Calculated properties

Task: estimate the TASK result for a polar-face SiO<sub>2</sub>/4H-SiC structure with one C atom near the interface replaced by N (SiO<sub>2</sub> on silicon-face (0001) 4H-SiC, site in the SiC 1.5 Å away from interface 1, with 4 nearest-neighbour Si) (remark: one site in one model; shallow levels aren't counted).
Answer: most stable defect charge state at the valence-band edge of 4H-SiC 1 e and q(E<sub>F</sub> = E<sub>C</sub>), 4H-SiC 0.00 e